Calculated properties

## ZrNbCN (No. 25), 2 + 2 superlattice
PBE results
average distance from C to its 6 nearest neighbors: 2.253 angstrom